Relaxed structures from a DFT study of interstitial Be at the threading edge (a-type) dislocation in GaN (P63mc)

They can include metastable forms and reference structures, such as a clean host or a free molecule. Learned potentials proposed many of the starting structures, and made any amorphous part.

The defect in the perfect supercell (BeGa336N336, charge +1), relaxed in r2SCAN:
673
Lattice="17.5099 -19.2996 0 20.6935 19.2996 0 0 0 10.3674" pbc="T T T"
Ga 17.495 -17.442 0.012
Ga 19.077 -14.701 0.012
Ga 7.963 -6.442 0.001
Ga 6.38 -3.698 0.011
Ga 9.56 -3.684 0.005
Ga 12.74 -3.677 -0.001
Ga 4.814 -0.967 0.039
Ga 7.982 -0.931 0.019
Ga 11.155 -0.922 0.005
Ga 6.428 1.83 0.039
Ga 9.577 1.838 0.011
Ga 12.747 1.839 0.001
Ga 7.974 4.603 0.007
Ga 11.153 4.599 0.001
Ga 25.47 12.857 0.001
Ga 23.878 15.607 0.007
Ga 3.382 1.724 0.319
N 15.915 -14.703 1.944
N 22.27 -14.72 1.943
N 11.14 -11.947 1.946
N 14.323 -11.945 1.945
N 17.506 -11.946 1.944
N 20.693 -11.944 1.944
N 23.879 -11.949 1.945
N 9.55 -9.191 1.948
N 12.733 -9.189 1.947
N 15.916 -9.188 1.945
N 19.102 -9.188 1.945
N 22.286 -9.188 1.945
N 25.47 -9.19 1.945
N 14.326 -6.432 1.948
N 17.51 -6.431 1.946
N 20.694 -6.431 1.945
N 23.878 -6.432 1.944
N 27.061 -6.433 1.944
N 30.244 -6.433 1.945
N 15.919 -3.675 1.948
N 19.102 -3.675 1.946
N 22.286 -3.675 1.945
N 25.469 -3.675 1.944
N 28.652 -3.676 1.944
N 31.835 -3.677 1.944
N 1.598 -0.898 1.943
N 17.512 -0.918 1.948
N 20.694 -0.918 1.946
N 23.877 -0.918 1.944
N 27.06 -0.919 1.944
N 30.242 -0.919 1.944
N 33.426 -0.92 1.944
N 36.608 -0.92 1.943
N 15.921 1.839 1.949
N 19.103 1.839 1.946
N 22.285 1.839 1.945
N 25.468 1.838 1.944
N 28.65 1.838 1.944
N 31.833 1.839 1.944
N 35.016 1.84 1.943
N 14.329 4.596 1.949
N 17.511 4.596 1.947
N 20.694 4.595 1.946
N 23.876 4.595 1.945
N 27.059 4.595 1.945
N 30.241 4.596 1.945
N 33.424 4.597 1.944
N 9.552 7.352 1.949
N 12.736 7.353 1.948
N 15.919 7.352 1.947
N 19.102 7.352 1.946
N 22.285 7.352 1.946
N 25.468 7.352 1.946
N 28.65 7.352 1.946
N 11.143 10.11 1.946
N 14.327 10.109 1.946
N 17.51 10.109 1.946
N 20.694 10.109 1.946
N 23.877 10.108 1.948
N 27.06 10.108 1.949
N 15.918 12.866 1.945
N 19.102 12.866 1.945
N 22.286 12.866 1.949
N 17.509 15.622 1.944
N 20.696 15.623 1.945
N 17.52 -17.466 1.958
N 19.111 -14.711 1.958
N 7.96 -6.436 1.953
N 11.143 -6.434 1.951
N 6.37 -3.681 1.963
N 9.553 -3.678 1.958
N 12.736 -3.676 1.952
N 4.786 -0.917 1.991
N 7.965 -0.922 1.972
N 11.147 -0.919 1.958
N 14.329 -0.918 1.951
N 6.372 1.828 1.991
N 9.557 1.838 1.963
N 12.739 1.839 1.954
N 7.96 4.594 1.956
N 11.145 4.596 1.953
N 25.469 12.864 1.953
N 23.878 15.624 1.956
N 3.204 1.826 2.146
Ga 14.313 -15.621 2.584
Ga 17.495 -15.615 2.584
Ga 12.727 -12.863 2.584
Ga 15.909 -12.858 2.584
Ga 22.287 -12.852 2.573
Ga 19.097 -12.845 2.58
Ga 11.14 -10.109 2.586
Ga 14.323 -10.104 2.585
Ga 17.507 -10.098 2.583
Ga 20.694 -10.096 2.584
Ga 23.88 -10.101 2.583
Ga 27.064 -10.105 2.585
Ga 9.553 -7.356 2.59
Ga 12.735 -7.351 2.587
Ga 28.653 -7.351 2.584
Ga 15.918 -7.347 2.585
Ga 19.102 -7.344 2.584
Ga 22.287 -7.345 2.583
Ga 25.47 -7.348 2.583
Ga 4.78 -4.605 2.597
Ga 7.968 -4.604 2.597
Ga 11.149 -4.598 2.592
Ga 14.33 -4.594 2.588
Ga 17.512 -4.591 2.586
Ga 20.695 -4.59 2.584
Ga 23.877 -4.591 2.583
Ga 27.059 -4.593 2.583
Ga 30.241 -4.596 2.583
Ga 6.387 -1.856 2.616
Ga 3.19 -1.849 2.596
Ga 9.565 -1.845 2.601
Ga 12.743 -1.839 2.592
Ga 15.923 -1.837 2.588
Ga 19.104 -1.836 2.585
Ga 22.286 -1.836 2.584
Ga 25.467 -1.837 2.583
Ga 28.648 -1.838 2.583
Ga 31.829 -1.841 2.583
Ga 35.008 -1.845 2.584
Ga 7.985 0.912 2.616
Ga 11.157 0.917 2.598
Ga 14.334 0.919 2.59
Ga 17.514 0.92 2.587
Ga 20.695 0.92 2.585
Ga 23.876 0.92 2.583
Ga 27.057 0.919 2.583
Ga 30.237 0.918 2.582
Ga 33.416 0.917 2.582
Ga 36.591 0.913 2.58
Ga 6.381 3.676 2.597
Ga 9.563 3.678 2.597
Ga 12.742 3.677 2.591
Ga 15.922 3.677 2.587
Ga 19.103 3.676 2.585
Ga 22.285 3.676 2.584
Ga 25.466 3.676 2.584
Ga 28.647 3.676 2.583
Ga 31.828 3.677 2.583
Ga 7.967 6.439 2.59
Ga 11.149 6.436 2.589
Ga 14.33 6.434 2.587
Ga 17.511 6.433 2.586
Ga 20.693 6.432 2.585
Ga 23.876 6.431 2.585
Ga 27.058 6.432 2.585
Ga 30.24 6.433 2.584
Ga 12.736 9.191 2.585
Ga 15.918 9.189 2.585
Ga 19.101 9.188 2.585
Ga 22.284 9.187 2.586
Ga 25.468 9.187 2.587
Ga 28.651 9.188 2.587
Ga 14.325 11.946 2.584
Ga 17.507 11.944 2.584
Ga 20.692 11.942 2.586
Ga 23.877 11.941 2.589
Ga 27.063 11.941 2.591
Ga 15.912 14.701 2.583
Ga 19.096 14.698 2.583
Ga 22.284 14.695 2.59
Ga 20.682 17.453 2.572
Ga 20.692 -15.587 2.657
Ga 1.559 0.902 2.657
Ga 4.836 0.885 2.71
N 14.319 -15.623 4.537
N 17.499 -15.617 4.536
N 12.731 -12.865 4.537
N 15.914 -12.86 4.537
N 22.289 -12.85 4.526
N 19.098 -12.849 4.531
N 11.142 -10.108 4.539
N 14.324 -10.105 4.537
N 17.508 -10.1 4.536
N 20.694 -10.102 4.537
N 23.88 -10.101 4.535
N 27.062 -10.107 4.538
N 9.552 -7.352 4.543
N 12.735 -7.35 4.54
N 28.652 -7.351 4.537
N 15.918 -7.347 4.538
N 19.102 -7.347 4.537
N 22.286 -7.348 4.536
N 25.47 -7.348 4.536
N 4.779 -4.599 4.549
N 11.145 -4.595 4.545
N 14.327 -4.593 4.541
N 17.511 -4.592 4.538
N 20.694 -4.592 4.537
N 23.877 -4.593 4.536
N 27.06 -4.594 4.536
N 30.242 -4.596 4.536
N 3.192 -1.846 4.549
N 12.737 -1.838 4.545
N 15.92 -1.837 4.541
N 19.103 -1.836 4.538
N 22.285 -1.837 4.537
N 25.468 -1.837 4.536
N 28.65 -1.838 4.535
N 31.832 -1.84 4.535
N 35.014 -1.842 4.537
N 14.329 0.919 4.543
N 17.511 0.92 4.539
N 20.694 0.92 4.537
N 23.876 0.919 4.536
N 27.058 0.919 4.536
N 30.239 0.918 4.535
N 33.418 0.917 4.535
N 36.594 0.914 4.531
N 6.379 3.673 4.549
N 9.557 3.676 4.549
N 12.738 3.676 4.543
N 15.92 3.676 4.54
N 19.102 3.676 4.538
N 22.285 3.676 4.537
N 25.467 3.676 4.537
N 28.649 3.676 4.536
N 31.831 3.676 4.536
N 7.962 6.436 4.543
N 11.145 6.434 4.542
N 14.327 6.433 4.54
N 17.51 6.433 4.538
N 20.693 6.433 4.538
N 23.876 6.433 4.538
N 27.059 6.433 4.538
N 30.242 6.433 4.537
N 12.735 9.19 4.538
N 15.917 9.189 4.538
N 19.101 9.189 4.538
N 22.285 9.189 4.539
N 25.469 9.189 4.54
N 28.652 9.19 4.54
N 14.325 11.946 4.537
N 17.507 11.944 4.537
N 20.692 11.945 4.539
N 23.878 11.945 4.542
N 27.062 11.945 4.543
N 15.914 14.702 4.536
N 19.096 14.698 4.535
N 22.285 14.701 4.543
N 20.681 17.45 4.526
N 20.694 -15.607 4.614
N 7.961 -4.596 4.55
N 6.367 -1.837 4.569
N 9.553 -1.838 4.554
N 1.578 0.911 4.614
N 4.768 0.923 4.65
N 7.959 0.919 4.569
N 11.146 0.918 4.55
Ga 17.46 -17.448 5.16
Ga 15.894 -14.691 5.173
Ga 19.066 -14.668 5.161
Ga 22.33 -14.669 5.153
Ga 11.136 -11.945 5.176
Ga 14.315 -11.939 5.175
Ga 17.497 -11.928 5.173
Ga 20.694 -11.93 5.171
Ga 23.89 -11.929 5.172
Ga 9.549 -9.192 5.179
Ga 12.73 -9.187 5.178
Ga 15.912 -9.18 5.176
Ga 19.1 -9.179 5.175
Ga 22.289 -9.179 5.175
Ga 25.475 -9.181 5.175
Ga 7.961 -6.439 5.184
Ga 11.143 -6.434 5.181
Ga 14.325 -6.429 5.179
Ga 17.509 -6.427 5.177
Ga 20.694 -6.426 5.175
Ga 23.879 -6.427 5.175
Ga 27.062 -6.429 5.175
Ga 30.244 -6.433 5.175
Ga 6.373 -3.688 5.193
Ga 9.556 -3.68 5.188
Ga 12.738 -3.676 5.183
Ga 15.92 -3.673 5.179
Ga 19.103 -3.672 5.177
Ga 22.286 -3.672 5.175
Ga 25.469 -3.673 5.175
Ga 28.65 -3.675 5.175
Ga 31.831 -3.679 5.174
Ga 1.583 -0.976 5.152
Ga 4.779 -0.942 5.222
Ga 7.97 -0.924 5.201
Ga 11.151 -0.92 5.189
Ga 14.331 -0.918 5.182
Ga 17.513 -0.917 5.178
Ga 20.695 -0.917 5.176
Ga 23.876 -0.917 5.175
Ga 27.058 -0.918 5.175
Ga 30.238 -0.92 5.174
Ga 33.417 -0.922 5.174
Ga 36.597 -0.928 5.171
Ga 3.165 1.849 5.215
Ga 6.389 1.847 5.222
Ga 9.565 1.84 5.193
Ga 12.743 1.839 5.184
Ga 15.923 1.839 5.18
Ga 19.104 1.839 5.177
Ga 22.285 1.839 5.176
Ga 25.466 1.838 5.175
Ga 28.646 1.838 5.175
Ga 31.823 1.839 5.174
Ga 34.996 1.839 5.173
Ga 7.98 4.604 5.186
Ga 11.155 4.598 5.183
Ga 14.333 4.596 5.18
Ga 17.513 4.595 5.178
Ga 20.694 4.594 5.177
Ga 23.875 4.594 5.176
Ga 27.057 4.595 5.176
Ga 30.236 4.596 5.175
Ga 33.414 4.6 5.175
Ga 19.102 7.35 5.177
Ga 22.285 7.349 5.177
Ga 25.467 7.349 5.177
Ga 9.561 7.359 5.179
Ga 12.74 7.354 5.179
Ga 15.921 7.351 5.178
Ga 28.649 7.351 5.177
Ga 11.146 10.113 5.176
Ga 14.327 10.109 5.176
Ga 17.509 10.105 5.176
Ga 20.692 10.103 5.177
Ga 23.876 10.103 5.179
Ga 27.06 10.104 5.18
Ga 15.915 12.862 5.175
Ga 19.097 12.856 5.176
Ga 22.284 12.855 5.179
Ga 25.471 12.855 5.183
Ga 17.502 15.616 5.174
Ga 20.684 15.603 5.173
Ga 23.88 15.602 5.186
N 17.454 -17.456 7.119
N 15.907 -14.699 7.127
N 19.069 -14.659 7.119
N 22.365 -14.644 7.111
N 11.138 -11.946 7.129
N 14.319 -11.943 7.128
N 17.497 -11.931 7.128
N 20.695 -11.94 7.129
N 23.896 -11.926 7.128
N 9.549 -9.19 7.132
N 12.731 -9.188 7.13
N 15.912 -9.183 7.129
N 19.1 -9.185 7.128
N 22.288 -9.184 7.128
N 25.476 -9.182 7.129
N 7.959 -6.434 7.137
N 11.142 -6.432 7.134
N 14.325 -6.43 7.132
N 17.509 -6.43 7.13
N 20.694 -6.43 7.128
N 23.879 -6.43 7.128
N 27.063 -6.43 7.128
N 30.245 -6.433 7.128
N 6.367 -3.677 7.146
N 9.552 -3.676 7.141
N 12.735 -3.675 7.136
N 15.918 -3.674 7.132
N 19.102 -3.674 7.13
N 22.286 -3.674 7.128
N 25.469 -3.675 7.128
N 28.652 -3.675 7.128
N 31.834 -3.677 7.128
N 1.58 -1.018 7.111
N 11.144 -0.919 7.141
N 14.328 -0.918 7.135
N 17.511 -0.918 7.131
N 20.694 -0.918 7.129
N 23.877 -0.918 7.128
N 27.059 -0.918 7.128
N 30.241 -0.919 7.127
N 33.422 -0.92 7.127
N 36.607 -0.923 7.129
N 9.552 1.839 7.146
N 12.737 1.839 7.137
N 15.92 1.839 7.133
N 19.103 1.839 7.13
N 22.285 1.839 7.129
N 25.467 1.839 7.128
N 28.648 1.839 7.128
N 31.826 1.839 7.127
N 34.998 1.841 7.128
N 7.973 4.598 7.141
N 11.15 4.597 7.137
N 14.33 4.595 7.133
N 17.512 4.595 7.131
N 20.694 4.595 7.13
N 23.876 4.595 7.129
N 27.058 4.595 7.129
N 30.24 4.596 7.128
N 33.42 4.599 7.128
N 9.558 7.356 7.132
N 12.738 7.353 7.132
N 15.919 7.351 7.13
N 19.102 7.351 7.13
N 22.285 7.351 7.13
N 25.468 7.351 7.13
N 28.65 7.352 7.13
N 11.145 10.111 7.13
N 14.327 10.109 7.129
N 17.509 10.106 7.129
N 20.693 10.106 7.13
N 23.877 10.106 7.132
N 27.06 10.107 7.133
N 15.917 12.864 7.128
N 19.098 12.856 7.129
N 22.285 12.859 7.132
N 25.47 12.86 7.136
N 17.507 15.619 7.128
N 20.684 15.598 7.128
N 23.881 15.611 7.141
N 4.766 -0.912 7.175
N 7.959 -0.918 7.154
N 6.357 1.843 7.175
N 3.099 1.887 7.295
Ga 20.744 -15.398 7.604
Ga 1.421 0.763 7.602
Ga 14.307 -15.619 7.767
Ga 17.479 -15.605 7.768
Ga 12.725 -12.862 7.768
Ga 15.905 -12.852 7.767
Ga 19.083 -12.813 7.774
Ga 22.311 -12.802 7.773
Ga 11.139 -10.108 7.77
Ga 14.321 -10.102 7.768
Ga 17.502 -10.088 7.768
Ga 20.694 -10.088 7.766
Ga 23.887 -10.086 7.769
Ga 27.067 -10.103 7.769
Ga 9.553 -7.355 7.773
Ga 12.734 -7.35 7.771
Ga 15.916 -7.343 7.769
Ga 19.102 -7.342 7.768
Ga 22.287 -7.341 7.767
Ga 25.472 -7.343 7.768
Ga 28.653 -7.35 7.768
Ga 4.783 -4.612 7.781
Ga 7.966 -4.602 7.78
Ga 11.148 -4.597 7.776
Ga 14.329 -4.592 7.772
Ga 17.511 -4.59 7.769
Ga 20.694 -4.589 7.768
Ga 23.877 -4.59 7.767
Ga 27.06 -4.592 7.767
Ga 30.24 -4.596 7.767
Ga 3.2 -1.875 7.795
Ga 6.382 -1.85 7.794
Ga 9.562 -1.843 7.784
Ga 12.741 -1.839 7.776
Ga 15.922 -1.836 7.771
Ga 19.104 -1.835 7.769
Ga 22.285 -1.835 7.768
Ga 25.467 -1.836 7.767
Ga 28.648 -1.838 7.766
Ga 31.826 -1.842 7.766
Ga 35.002 -1.848 7.766
Ga 4.799 0.906 7.824
Ga 7.977 0.913 7.794
Ga 11.154 0.917 7.78
Ga 14.333 0.919 7.774
Ga 17.513 0.92 7.77
Ga 20.694 0.92 7.768
Ga 23.875 0.92 7.767
Ga 27.056 0.919 7.767
Ga 30.234 0.918 7.767
Ga 33.405 0.916 7.767
Ga 36.556 0.909 7.774
Ga 6.407 3.681 7.794
Ga 9.57 3.678 7.781
Ga 12.744 3.677 7.775
Ga 15.923 3.676 7.771
Ga 19.104 3.676 7.769
Ga 22.285 3.676 7.768
Ga 25.466 3.676 7.768
Ga 28.646 3.676 7.767
Ga 31.825 3.677 7.767
Ga 7.974 6.444 7.772
Ga 11.151 6.436 7.773
Ga 14.331 6.433 7.771
Ga 17.512 6.432 7.769
Ga 20.694 6.431 7.769
Ga 23.876 6.431 7.769
Ga 27.058 6.431 7.769
Ga 30.239 6.434 7.768
Ga 12.737 9.192 7.769
Ga 15.918 9.188 7.769
Ga 19.101 9.186 7.769
Ga 22.285 9.185 7.77
Ga 25.468 9.186 7.771
Ga 28.651 9.188 7.771
Ga 14.324 11.946 7.768
Ga 17.504 11.939 7.768
Ga 20.691 11.938 7.77
Ga 23.878 11.938 7.773
Ga 27.064 11.94 7.775
Ga 15.91 14.699 7.767
Ga 19.087 14.684 7.769
Ga 22.283 14.687 7.772
Ga 20.651 17.407 7.773
Be 2.511 2.226 8.836
N 20.636 -15.762 9.663
N 14.321 -15.623 9.719
N 17.503 -15.62 9.722
N 12.732 -12.866 9.721
N 15.915 -12.863 9.72
N 19.107 -12.881 9.726
N 22.272 -12.894 9.723
N 11.143 -10.109 9.723
N 14.326 -10.107 9.721
N 17.512 -10.11 9.721
N 20.694 -10.112 9.719
N 23.873 -10.116 9.722
N 27.06 -10.109 9.722
N 9.553 -7.355 9.726
N 12.736 -7.352 9.724
N 15.92 -7.351 9.722
N 19.103 -7.351 9.721
N 22.285 -7.352 9.72
N 25.468 -7.353 9.721
N 28.652 -7.352 9.72
N 4.778 -4.595 9.734
N 7.966 -4.602 9.732
N 11.147 -4.597 9.729
N 14.329 -4.595 9.725
N 17.512 -4.594 9.722
N 20.694 -4.594 9.721
N 23.877 -4.594 9.72
N 27.06 -4.595 9.72
N 30.243 -4.595 9.72
N 6.387 -1.853 9.746
N 3.196 -1.829 9.744
N 9.561 -1.843 9.736
N 12.74 -1.839 9.729
N 15.921 -1.838 9.724
N 19.103 -1.837 9.722
N 22.286 -1.837 9.72
N 25.468 -1.838 9.72
N 28.651 -1.838 9.719
N 31.835 -1.839 9.719
N 35.022 -1.837 9.718
N 7.982 0.91 9.746
N 11.153 0.917 9.732
N 14.331 0.919 9.726
N 17.512 0.919 9.723
N 20.694 0.92 9.721
N 23.877 0.919 9.72
N 27.059 0.919 9.72
N 30.243 0.918 9.72
N 33.429 0.918 9.72
N 36.627 0.922 9.726
N 1.683 1.038 9.663
N 6.366 3.661 9.744
N 9.553 3.674 9.734
N 12.737 3.676 9.728
N 15.92 3.676 9.724
N 19.102 3.676 9.722
N 22.285 3.676 9.721
N 25.467 3.676 9.72
N 28.65 3.676 9.72
N 31.833 3.676 9.72
N 7.958 6.431 9.725
N 11.143 6.433 9.726
N 14.327 6.434 9.724
N 17.51 6.433 9.722
N 20.693 6.433 9.722
N 23.876 6.433 9.722
N 27.059 6.433 9.722
N 30.243 6.433 9.721
N 12.734 9.191 9.722
N 15.918 9.191 9.722
N 19.101 9.19 9.722
N 22.285 9.19 9.723
N 25.468 9.19 9.723
N 28.652 9.19 9.723
N 14.326 11.947 9.721
N 17.51 11.949 9.721
N 20.693 11.948 9.723
N 23.877 11.947 9.726
N 27.062 11.946 9.727
N 15.918 14.705 9.72
N 19.105 14.711 9.722
N 22.287 14.707 9.725
N 20.711 17.487 9.723
N 4.827 0.89 9.787
Ga 15.894 -14.691 10.36
Ga 22.291 -14.723 10.356
Ga 11.137 -11.946 10.36
Ga 14.317 -11.94 10.36
Ga 17.501 -11.94 10.361
Ga 20.692 -11.938 10.363
Ga 23.882 -11.948 10.363
Ga 9.55 -9.193 10.363
Ga 12.731 -9.188 10.362
Ga 15.915 -9.185 10.36
Ga 19.101 -9.183 10.36
Ga 22.287 -9.184 10.36
Ga 25.471 -9.188 10.36
Ga 11.145 -6.435 10.365
Ga 14.327 -6.431 10.363
Ga 17.51 -6.429 10.361
Ga 20.695 -6.428 10.36
Ga 23.878 -6.429 10.359
Ga 27.061 -6.432 10.359
Ga 30.244 -6.433 10.359
Ga 15.921 -3.674 10.363
Ga 19.103 -3.673 10.36
Ga 22.286 -3.673 10.359
Ga 25.469 -3.674 10.359
Ga 28.65 -3.676 10.358
Ga 31.832 -3.678 10.359
Ga 1.611 -0.914 10.356
Ga 14.333 -0.919 10.366
Ga 17.514 -0.918 10.362
Ga 20.695 -0.917 10.36
Ga 23.877 -0.918 10.359
Ga 27.058 -0.919 10.358
Ga 30.24 -0.92 10.358
Ga 33.421 -0.921 10.359
Ga 36.603 -0.922 10.363
Ga 15.924 1.839 10.363
Ga 19.104 1.839 10.361
Ga 22.285 1.838 10.36
Ga 25.467 1.838 10.359
Ga 28.648 1.838 10.359
Ga 31.828 1.838 10.359
Ga 35.008 1.842 10.361
Ga 14.332 4.597 10.364
Ga 17.513 4.596 10.362
Ga 20.694 4.595 10.36
Ga 23.876 4.594 10.36
Ga 27.057 4.594 10.36
Ga 30.237 4.595 10.359
Ga 33.415 4.599 10.359
Ga 22.285 7.35 10.361
Ga 25.467 7.35 10.361
Ga 9.557 7.357 10.364
Ga 12.739 7.354 10.363
Ga 15.921 7.353 10.361
Ga 19.102 7.351 10.361
Ga 28.649 7.351 10.361
Ga 11.145 10.112 10.36
Ga 14.327 10.109 10.36
Ga 17.51 10.108 10.36
Ga 20.693 10.105 10.361
Ga 23.876 10.104 10.363
Ga 27.06 10.105 10.364
Ga 15.916 12.864 10.359
Ga 19.101 12.864 10.361
Ga 22.284 12.859 10.364
Ga 17.505 15.62 10.36
Ga 20.697 15.62 10.363
